4H-silicon carbide, Ca<sub>Si</sub> center, lowest-energy configuration for each charge state by r2SCAN meta-GGA (remark: the spin is unsure; not checked against measurements) -> transition level above valence band (0/-1) 0.85 eV, pressure coefficient of the transition level's height above the valence band (0/-1) 3 meV/GPa, pressure coefficient of the transition level's depth below the conduction band (0/-1) -1 meV/GPa
As2Se3 [C2/m], interstitial W by HSE06 hybrid DFT (remark: a lower state may be missing; spin-orbit coupling matters here, and is left out; less sure for a partly filled d or f shell; this method missed its lab check) -> transition level above valence band (+4/+2) 0.52 eV, transition level below conduction band (+4/+2) 0.50 eV, transition level above valence band (+2/0) 0.61 eV, transition level below conduction band (+2/0) 0.41 eV
Ga on S's site in free-standing monolayer 2H-WS2 by HSE06 hybrid DFT (remark: such values missed their lab check) -> transition level above valence band (+1/0) 0.77 eV, transition level below conduction band (+1/0) 1.59 eV, transition level relative to the vacuum level (+1/0) -5.34 eV, transition level above valence band (0/-1) 1.81 eV, transition level below conduction band (0/-1) 0.55 eV, transition level relative to the vacuum level (0/-1) -4.30 eV
N on Se's site in free-standing monolayer 2H-MoSe2 by rev-vdW-DF2 (remark: such values missed their lab check) -> transition level above valence band (+1/0) -0.16 eV, transition level below conduction band (+1/0) 1.65 eV, transition level relative to the vacuum level (+1/0) -5.69 eV, transition level above valence band (0/-1) 0.71 eV, transition level below conduction band (0/-1) 0.78 eV, transition level relative to the vacuum level (0/-1) -4.82 eV
interstitially incorporated Ga in amorphous SiO<sub>2</sub>, average of the lowest-energy sites of the cells by r²SCAN+rVV10 on r²SCAN geometries (remark: not checked against measurements; a learned potential made the glass) -> transition level above valence band (+3/+1) 0.45 eV, transition level above valence band (+1/0) 4.65 eV
monoclinic YAl<sub>3</sub>N<sub>4</sub> [Cm], H<sub>N</sub> center, ordered alloy, 2a site coordinated by 2 Al and 2 Y at an average distance of 1.99 Å by HSE06 hybrid DFT (remark: the host's gap may be too narrow) -> transition level above valence band (+2/+1) 1.99 eV, transition level below conduction band (+2/+1) 1.75 eV, transition level above valence band (+1/0) 2.42 eV, transition level below conduction band (+1/0) 1.32 eV
cubic diamond (carbon), F<sub>i</sub> center by HSE06 hybrid DFT (remark: a lower state may be missing; not converged with the cell's size; the host's gap may be too narrow; this method missed its lab check) -> transition level above valence band (0/-1) 5.01 eV, transition level below conduction band (0/-1) 0.29 eV
rhombohedral germanium monotelluride, Si<sub>i</sub> center by r²SCAN+rVV10 with HSE06 band edges (remark: a lower state may be missing; spin-orbit coupling matters here, and is left out; this method missed its lab check) -> transition level above valence band (-1/-2) 0.37 eV, transition level below conduction band (-1/-2) 0.35 eV
ferroelectric lithium tantalate, N<sub>O</sub> center by HSE06 hybrid DFT (remark: an unsure finite-size correction; the host's gap is unsure; not checked against measurements) -> transition level above valence band (+5/+4) 1.70 eV, transition level below conduction band (+5/+4) 3.78 eV
3R-MoS2 [R3m], C on Mo's site by r²SCAN+rVV10 with HSE06 band edges -> transition level above valence band (0/-1) 0.56 eV, transition level below conduction band (0/-1) 0.87 eV, transition level above valence band (-1/-2) 1.09 eV, transition level below conduction band (-1/-2) 0.34 eV
free-standing puckered monolayer GeSe with two neighboring selenium vacancies in the same atomic plane by dielectric-dependent range-separated hybrid r²SCAN (remark: such values missed their lab check) -> transition level above valence band (-1/-2) 2.05 eV, transition level below conduction band (-1/-2) 0.61 eV, transition level relative to the vacuum level (-1/-2) -3.47 eV
α-gallium(III) nitride, Vac<sub>Ga</sub> center, lowest-energy configuration for each charge state by r2SCAN meta-GGA (remark: the spin is unsure; not checked against measurements) -> transition level above valence band (0/-1) 1.01 eV, pressure coefficient of the transition level's height above the valence band (0/-1) -2 meV/GPa, pressure coefficient of the transition level's depth below the conduction band (0/-1) 38 meV/GPa
Si adatom defect in free-standing monolayer WSe<sub>2</sub> (2H phase) by r²SCAN+rVV10 + spin-orbit coupling (remark: such values missed their lab check) -> transition level above valence band (+2/+1) -0.29 eV, transition level below conduction band (+2/+1) 1.71 eV, transition level relative to the vacuum level (+2/+1) -5.38 eV, transition level above valence band (+1/0) 0.22 eV, transition level below conduction band (+1/0) 1.19 eV, transition level relative to the vacuum level (+1/0) -4.87 eV
β-silicon nitride [P6<sub>3</sub>/m], C<sub>Si</sub>–H<sub>i</sub>, lowest-energy configuration for each charge state by DD-r²SCAN (remark: not checked against measurements) -> transition level above valence band (+1/-1) 3.40 eV, pressure coefficient of the transition level's height above the valence band (+1/-1) 0 meV/GPa, pressure coefficient of the transition level's depth below the conduction band (+1/-1) 14 meV/GPa
Pb2ZrTiO6 [R3m], C on Pb's site, on the 3a site with 9 O neighbours at a mean 2.77 Å by r²SCAN with HSE06 band edges (remark: an unsure finite-size correction; the host's gap is unsure) -> transition level above valence band (-3/-4) 2.96 eV, transition level below conduction band (-3/-4) 0.92 eV
beta-gallium(III) oxide [C2/m], Ta<sub>Ga</sub> center, 4i Wyckoff site, 6 O neighbours, mean distance 2.00 Å by r²SCAN with HSE06 band edges + a polaron self-interaction correction (remark: a lower state may be missing; spin-orbit coupling matters here, and is left out; less sure for a partly filled d or f shell; the host's gap may be too narrow) -> transition level above valence band (+2/+1) 3.29 eV, transition level below conduction band (+2/+1) 0.91 eV